At the r²SCAN+rVV10 level, a vacancy–adatom pair (V_Mo with an adjacent H adatom) in isolated single-layer 2H-MoSe$_2$ (remark: such values missed their lab check) shows an ε(−/2−) − E$_v$ of 1.84 eV, an E$_c$ − ε(−/2−) of -0.27 eV and an ε(-1/-2) − E$_{vac}$ of -3.74 eV.

According to LAK on r²SCAN geometries, an O atom (bonded to 3 In and 1 Zn; 3.95 Å from the defect) at an O vacancy holding one H (charge +1; as H on metal; the missing O was bonded to 3 In and 1 Ga; nearest metals Ga at 2.1 Å, In at 2.2 Å, In at 2.3 Å, In at 2.6 Å and Zn at 3.6 Å) in amorphous mixed oxide of indium, gallium and zinc in the atomic proportions 3:2:1 (remark: such values missed their lab check; a learned potential made the glass) has a ¹⁷O C_Q of 3.24 MHz.

According to transition-state theory on RPBE//r²SCAN+rVV10, the reaction H2(g) + Cl* → H* + HCl(g) (exchange with a surface group; the two bonds swap partners) at a surface Ge atom on (111) face of germanium capped with chlorine atoms (1.25 nm² simulation cell) (remark: not checked against measurements) has a log10(rate/s⁻¹) per free site from the gas at 1 Torr, 300 °C of -15.2, a log10(rate/s⁻¹) per free site from the gas at 1 Torr, 400 °C of -12.3 and a log10(rate/s⁻¹) per free site from the gas at 1 Torr, 500 °C of -10.2.

At the LAK ΔSCF on r²SCAN geometries level, an O atom (neighbours Zn at 1.92 Å (which has 4 O), Zn at 2.11 Å (5 O), In at 2.12 Å (6 O), In at 2.16 Å (6 O)) in InGaZnO$_4$ in a low-density amorphous state at 5.24 g/cm³ (quenched, defect-free, sample ID 2) (remark: not checked against measurements; a learned potential made the glass) shows an O 1s BE shift vs. mean O BE of the defect-free film of -0.47 eV.

At the rev-vdW-DF2 level, Hf(OEt)4 adsorbed on Ru(0001), with a quarter layer of O in hcp hollows (2×2) (coverage 0.57 × 10¹⁴ cm⁻², molecular state) (remark: not checked against measurements; counts from the monomer, though the vapour can be largely dimers) shows a ΔE$_{ads}$ (negative means binding) of -2.65 eV.

According to r²SCAN + a Boltzmann size-effect model, beta-WB in Cmcm ((111) top surface, current along [10-1], single crystal with fully diffuse surfaces) (remark: not checked against measurements; its bulk resistivity comes from a calculation that missed its lab check) has a line resistivity at 295 K (5 nm CD, aspect ratio 1) of 27.2 μΩ-cm, a line resistivity at 295 K (10 nm CD, aspect ratio 1) of 20.3 μΩ-cm and a line resistivity at 295 K (20 nm CD, aspect ratio 1) of 16.9 μΩ-cm.

According to harmonic transition-state theory on rev-vdW-DF2, the surface reaction CH$_3$CCH* → CH$_2$CCH* + H* on the Si-terminated IrSi(011) surface (axes b < a < c) (remark: this method missed its lab check on barriers) has a base-10 logarithm of the forward reaction rate constant in s⁻¹ at 200 °C of 3.7, a base-10 logarithm of the forward reaction rate constant in s⁻¹ at 300 °C of 5.3, a base-10 logarithm of the forward reaction rate constant in s⁻¹ at 400 °C of 6.4, a log10 of the reverse rate constant in s⁻¹ at 300 °C, per site at unit coverages of 8.6 and a base-10 logarithm of the reactive sticking coefficient at 300 °C of 0.0.

At the r²SCAN+rVV10 level, O-substituted monolayer MoS$_2$ with 8.6 S atoms per nm² replaced (in-plane supercell area: 1.40 nm2) shows an initial mean Bader charge of surface Mo later bonded to 2 added O of 1.33 e, a mean net atomic charge (Bader) after modification, surface Mo with 2 added O neighbours of 1.56 e, a d$_{bb}$(Mo–S), mean over intact back bonds, before modification, surface Mo bonded to 2 added O of 2.403 Å and a mean Mo–S back-bond length after modification, intact back bonds of surface Mo bonded to 2 added O of 2.423 Å.

According to TASK on r²SCAN geometries, Ge-substituted GaAs (F-43m, Ga-site dopant fraction 6.25%, dopant concentration 1.4×10²¹ cm⁻³) (periodic dopants in the neutral charge state, lattice vectors of the r2SCAN-relaxed undoped host, spin-orbit effects omitted) (remark: the same calculation in HSE06 missed its lab check) has a Moss–Burstein shift from rigid-band filling of the pure host to the same electron concentration of 0.910 eV, an optical effective mass of the undoped host in the rigid-band approximation at the same electron concentration of 0.239 m₀ and a bare plasma energy for the same number of electrons in the rigid bands of the undoped host of 2.82 eV.

According to DD-PBE0 on HSE06 geometries, a Cu atom occupying a Zn lattice site in wurtzite zinc oxide in P6$_3$mc, #186 (charge +1, spin 1, about C1 symmetry, nucleus: Zn with 4 O at 1.95 to 2.04 Å, 3.21 Å from the atom with the most spin) (remark: the isotropic part lacks core polarization) has an a$_{iso}$(⁶⁷Zn) of -3.44 MHz and a Zn-67 anisotropic HFCC A$_{dip}$ (A∥ = A$_{iso}$ + 2A_dip) of 0.55 MHz.

According to PBEsol (partly with r²SCAN force constants) + T-matrix and Boltzmann transport, Ni on Al's site in wurtzite AlN in P63mc (neutral, 3 unpaired electrons, 1e20 defects/cm³, averaged over directions) (remark: the same calculation in r2SCAN missed its lab check; leaves out scattering by the defect's spin or reorientation) has a lattice thermal conductivity (LTC) at T = 200 K of 251 W/(m·K), a lattice thermal conductivity (LTC) at T = 400 K of 124 W/(m·K) and a lattice thermal conductivity (LTC) at T = 600 K of 84.7 W/(m·K).

According to PBE0-D3(BJ), the gas-phase reaction Te(OEt)2 → Te(OEt) + OEt has a reactant Te-O distance to the leaving group of 1.944 Å, an overall Wiberg-Mayer bond order between the leaving ligand and the rest of the complex of 0.82, a relaxed bond force constant k$_{relaxed}$ for the bond that dissociates of 321 N/m, a Bader charge of the leaving ligand in the reactant of -0.56 e and a D$_e$ (frozen fragment geometries) of 254 kJ mol⁻¹.